| crystal | space group | case | functional | result |
|---|---|---|---|---|
| Ba₆Ag₅Ga | C2/m, no. 12 | Zn-on-Ag substitution (ZnAg) (site 3 of 3), 1 in 10 | r²SCAN+SOC | density of states N(E) averaged over approximately EF ± 0.4 eV 0.763 states/eV per atom |
| HfNbNiSi₂ | C2/m, no. 12 | Co-on-Ni substitution (CoNi), 1 in 6 | r²SCAN | density of states N(E) averaged over approximately EF ± 0.4 eV 0.510 states/eV per atom |
| Ca2Au3InAl4 | P-4m2 | - | PBEsol | density of states N(E) averaged over approximately EF ± 0.4 eV 0.411 states/eV per atom |
| Ta₄Nb₄Co | I4/mmm, no. 139 | - | LDA | density of states N(E) averaged over approximately EF ± 0.4 eV 1.039 states/eV per atom |
| MgYCu | C2/m, no. 12 | Ag-on-Mg substitution (AgMg), 1 in 12 | PBEsol | density of states N(E) averaged over approximately EF ± 0.4 eV 0.716 states/eV per atom |
| NiAs-type AlP | P63/mmc | Co substituting for Al, 1 in 18 | r²SCAN | density of states N(E) averaged over approximately EF ± 0.4 eV 0.151 states/eV per atom |
| HfZrTi₂N₄ | R-3m, no. 166 | neutral Zr-on-Ti antisite (ZrTi), 32-atom cell | r²SCAN | density of states N(E) averaged over approximately EF ± 0.4 eV 0.368 states/eV per atom |
| Mo2P | I4/mcm | - | mBEEF | density of states N(E) averaged over approximately EF ± 0.4 eV 0.703 states/eV per atom |
| Sc₆Ag₅Bi | C2/m, no. 12 | Lu-on-Sc substitution (LuSc) (next to 6 Ag, 2 Bi and 6 Sc), 1 in 12 | HSEsol | density of states N(E) averaged over approximately EF ± 0.4 eV 0.563 states/eV per atom |
| BaPt₃Cu₂ | P6/mmm, no. 191 | neutral Cu-on-Pt antisite (CuPt), 36-atom cell | vdW-DF2 | density of states N(E) averaged over approximately EF ± 0.4 eV 0.443 states/eV per atom |
| CrRh2Sn | I4/mmm | - | LDA+SOC | density of states N(E) averaged over approximately EF ± 0.4 eV 0.650 states/eV per atom; largest single-site spin moment (m_max) 2.540 μ_B; maximum on-site orbital magnetic moment (absolute value) 0.001 μ_B |
| GdCd₂ | P6/mmm, no. 191 | Lu-on-Gd substitution (LuGd), 25% Lu | LDA (VWN) | density of states N(E) averaged over approximately EF ± 0.4 eV 1.390 states/eV per atom; spin polarisation near the Fermi level -48.71 %; total magnetic moment per cell 22.01 μ_B; largest single-site spin moment (m_max) 7.039 μ_B |
| MnPd2Al4 | C2/m | - | PBEsol | density of states N(E) averaged over approximately EF ± 0.4 eV 0.545 states/eV per atom; spin polarisation near the Fermi level -55.27 %; largest single-site spin moment (m_max) 1.974 μ_B |
| Ti₄TaN₄ | I4/m, no. 87 | W-on-Ti substitution (WTi), 1 in 16 | r²SCAN+D3(BJ)-ATM | density of states N(E) averaged over approximately EF ± 0.4 eV 0.377 states/eV per atom |
| PtAuAg₂ | Pmm2, no. 25 | - | HSE06 | density of states N(E) averaged over approximately EF ± 0.4 eV 0.265 states/eV per atom |
| Ti₃PtSe₆ | R-3, no. 148 | neutral missing Se atom (VSe), 30-atom cell | r²SCAN | density of states N(E) averaged over approximately EF ± 0.4 eV 0.553 states/eV per atom |
| InGa3AsSb3 | R3m | - | r²SCAN+D4 | density of states N(E) averaged over approximately EF ± 0.4 eV 0.048 states/eV per atom |
| La₃Ga₄Cl | I4/mcm, no. 140 | - | TM | density of states N(E) averaged over approximately EF ± 0.4 eV 0.396 states/eV per atom |
| L12 FePd₃ | Pm-3m, no. 221 | Sb-on-Fe substitution (SbFe), 25% Sb | PBEsol | density of states N(E) averaged over approximately EF ± 0.4 eV 0.939 states/eV per atom; spin polarisation near the Fermi level -45.51 %; total magnetic moment per cell 12.71 μ_B; largest single-site spin moment (m_max) 3.320 μ_B |
| BaPdCuSb₂ | P4/nmm, no. 129 | neutral interstitial C atom (Cᵢ), 30-atom cell | N12 | density of states N(E) averaged over approximately EF ± 0.4 eV 0.414 states/eV per atom |
| Zr3Nb2Ge3 | P63/mcm | neutral Zr-on-Nb antisite, 32-atom cell | HSE12 | density of states N(E) averaged over approximately EF ± 0.4 eV 0.383 states/eV per atom |
| Ti₂TaMo₆ | C2/m, no. 12 | neutral missing Mo atom (VMo) (14-fold site), 27-atom cell | PBEsol | density of states N(E) averaged over approximately EF ± 0.4 eV 0.963 states/eV per atom |
| Ni₆GeTe₂ | I4mm, no. 107 | P-on-Te substitution (PTe) (8-fold site), 1 in 8 | r²SCAN+SOC | density of states N(E) averaged over approximately EF ± 0.4 eV 0.590 states/eV per atom |
| Nb₂MoRu | Fm-3m, no. 225 | - | r²SCAN+rVV10 | density of states N(E) averaged over approximately EF ± 0.4 eV 0.443 states/eV per atom |
| Zr4GeP2 | P21/m | - | optB88-vdW | density of states N(E) averaged over approximately EF ± 0.4 eV 0.507 states/eV per atom |
| Mg2ZnGa9 | P4/mmm | - | HSE06 | density of states N(E) averaged over approximately EF ± 0.4 eV 0.310 states/eV per atom |
| Hf₈Ni₄AsP₃ | Cm, no. 8 | - | r²SCAN | density of states N(E) averaged over approximately EF ± 0.4 eV 0.572 states/eV per atom; enthalpy of mixing ΔH_mix from the P21/m end members Hf₂NiP and Hf₂NiAs 2.425 meV per atom |
| trigonal gadolinium(III) hydride | - | neutral missing H atom (VH) (12-fold site), 24-atom cell | PBEsol | density of states N(E) averaged over approximately EF ± 0.4 eV 0.200 states/eV per atom; total magnetic moment per cell 42.8 μ_B; largest single-site spin moment (m_max) 6.872 μ_B |
| Mn$_{2}$YB$_{2}$ | I4/mmm | neutral Mn-on-Y antisite, cell size N$_{atoms}$ = 25 | HSEsol | density of states N(E) averaged over approximately EF ± 0.4 eV 0.274 states/eV per atom; spin polarisation near the Fermi level -8.57 %; total magnetic moment per cell 29.35 μ_B; largest single-site spin moment (m_max) 4.564 μ_B |
| Sr3CaFe4O12 | P4/mmm | - | PBEsol | density of states N(E) averaged over approximately EF ± 0.4 eV 0.244 states/eV per atom; spin polarisation near the Fermi level -35.26 %; largest single-site spin moment (m_max) 2.679 μ_B |
| Cr₂FeGaN | P4/mmm, no. 123 | - | HSE06 | density of states N(E) averaged over approximately EF ± 0.4 eV 0.323 states/eV per atom; spin polarisation near the Fermi level 22.93 %; largest single-site spin moment (m_max) 2.958 μ_B |
| Ta₆Co₇ | R-3m, no. 166 | Zn-on-Co substitution (ZnCo) (6-fold site), 1 in 28 | PBEsol | density of states N(E) averaged over approximately EF ± 0.4 eV 1.141 states/eV per atom |